Calculated properties

When Mg2Sn2Sr (I4/mmm) is calculated with PET-OMAD-S (machine-learned potential), the formation energy from the elements is -0.47 eV atom⁻¹. When Ti3Pt (Pm-3n) is calculated with PET-OMat-S (machine-learned potential), the formation energy from the elements is -0.66 eV atom⁻¹. When Mn3Pd (Pm-3m) is calculated with RPA@PBEsol (remark: doubtful: it includes the strain energy of another functional's geometry), the formation energy from the elements is 0.12 eV atom⁻¹. When S5SeSn3 (Cm) is calculated with r2SCAN+rVV10 (remark: doubtful: it includes the strain energy of another functional's geometry), the formation energy from the elements is -0.57 eV atom⁻¹. When Nb3Sn2V (Amm2) is calculated with LAK (remark: doubtful: it includes the strain energy of another functional's geometry), the formation energy from the elements is -0.07 eV atom⁻¹. We ran DFT (r2SCAN) on CdHg2Mn2O5 (R3m) and found that its formation energy from the elements is -1.06 eV atom⁻¹. When Rh3Ru (Cmmm) is calculated with BEEF-vdW, the formation energy from the elements is 0.03 eV atom⁻¹. We ran DFT (PBEsol) on CdHgS2 (I-42d) and found that its formation energy from the elements is -0.42 eV atom⁻¹.